Computed values

PET-OMat-S+D3(BJ) (machine-learned potential) run on GaO6Sc3 in R-3, neutral vacant Sc site (VSc) (site 1 of 2), 40-atom cell, μ_i = μ_i(pure element) finished: defect formation energy = 13.93 eV
DFT-PBE run on MgCdZn4O6 in P3m1 finished: volume = 13.1 Å³ per atom
r2SCAN+rVV10 run on A15 GaNb3 in Pm-3n finished: theoretical band gap = 0.00 eV [expt.: band gap = 0 eV (A15, a metal, no gap)]
MACE-MPA-0 (machine-learned potential) run on HfInO6TlZr in Cm finished: volume = 20.8 Å³ per atom
PBE+D3(BJ) run on HfNb3S8 in P-3m1, nanosheet, 1 monolayer finished: energy of formation = -1.15 eV per atom
HSE06@PBE run on α-HgI2 in P42/nmc, sheet, 2 layers finished: theoretical band gap = 2.43 eV [expt.: bulk HgI2 (tetragonal (red), P42/nmc): band gap = 2.1 eV (single crystal)]
DFT-PBEsol run on NiPd3 in C2/c, (0 0 1) face, 6.6 Å thick finished: net moment = 0.48 μB per atom
DFT-PBEsol run on CaF4Zn in Cmmm, (0 1 0) face, 10.6 Å thick finished: electron affinity = 3.27 eV